Calculated properties

IrAl (No. 221), $\mathrm{O_{i}}$ defect, in 1 bar H$_{2}$O + 1 bar H$_{2}$, provided no compound precipitates
functional: r2SCAN+rVV10 on rescaled r2SCAN geometries
remark: not checked against measurements; the real crystal is probably full of vacancies, unlike this ideal one
log₁₀ solubility of O (O/host atomic ratio) at 100 °C: -46.2
log₁₀ solubility of O (O/host atomic ratio) at 400 °C: -26.3
log₁₀ solubility of O (O/host atomic ratio) at 800 °C: -17.0

HfO$_{2}$ + 6.25 at.% Ce (cation basis), orthorhombic Pbca, antipolar, coherent with the (001) plane of the polar phase at 0% biaxial strain, in its own most stable orientation, one SQS supercell (Hf$_{30}$Ce$_{2}$O$_{64}$)
functional: GGA-PBEsol
remark: not checked against measurements
shortest edge length of the pseudo-cubic unit cell: 5.027 angstrom
intermediate pseudo-cubic cell parameter: 5.045 angstrom
longest pseudocubic lattice constant: 5.247 angstrom

a-InGaZnO$_{4}$ (low density, 5.53 g/cc), Zn atom (neighbours O at 1.84, 1.90 and 2.02 Å; nearest metal Zn at 2.88 Å; 2.37 Å from the defect) at an O vacancy (charge +2; the missing O was bonded to 1 In, 1 Ga and 1 Zn; nearest metals Zn at 2.4 Å, In at 2.5 Å, Ga at 2.7 Å, Zn at 3.0 Å and In at 3.2 Å)
functional: HSE06 ΔSCF on r2SCAN geometries
remark: not checked against measurements; a learned potential made the glass; without the cell's charged background, about 0.2 eV higher per unit of positive charge
ΔE$_{B}$(Zn 2p) with respect to the pristine-film Zn average: 1.19 eV

gaseous FeOF2⁺, quartet, cation of: difluorooxoiron
functional: PBE0-D3(BJ)//ωB97X-D3(BJ)
remark: a ground state's spin is unsure
sextet–quartet electronic energy gap, E(sextet) − E(quartet): 0.29 eV

Er-doped tetragonal (P42/nmc) ZrO$_{2}$ with Er on 6.25% of cation sites and compensating vacancies on 1.56% of O sites, coherent with the (111) plane of the polar phase at -2% biaxial strain, in its own most stable orientation, one SQS supercell (Zr$_{30}$Er$_{2}$O$_{63}$)
functional: r2SCAN+rVV10
remark: not checked against measurements
mean electronic dielectric constant: 5.03

phosphorus-containing [1$\bar{1}$0] symmetric tilt boundary Σ11(332) in bcc molybdenum, solute in interstitial positions, 1.07 per nm² of boundary area
functional: r2SCAN + Landauer transport
remark: this method missed its lab check on pure metals' clean boundaries; may not be converged
solute-induced increase in specific grain boundary resistance: 0.020 fΩ m²
resistance-area product: 0.934 fΩ m²
average electron reflection coefficient: 52.9 %
area-normalized Landauer conductance: 0.5665 ×10¹⁵ S/m²

TiC (No. 225), Cl randomly substituted for C, 6% of C sites, equivalent to 2.9 per 100 total lattice sites
functional: r2SCAN on PBEsol geometries
approximate Ti share of the projected DOS at the Fermi level: 80 %
approximate C share of the projected DOS at the Fermi level: 19 %
approximate Cl share of the projected DOS at the Fermi level: 1 %

gas-phase dissociation AlBr3(thf)⁻ (in loosely held pieces) → AlBr2(thf)⁻ + Br, thf: tetrahydrofuran
functional: ωB97M-V//ωB97X-D3(BJ)
remark: not checked against measurements
dissociation energy (T = 0 K): 3.05 eV